First-principles data

With HSE06 at r2SCAN's lattice, we obtain for a complex of a silicon-on-hafnium substitution and a tungsten-on-hafnium substitution in baddeleyite-type HfO₂ (defect charge +1, C1 point symmetry) a ⟨d(Si–O)⟩ over 3 O neighbors of the defect Si of 1.658 Å.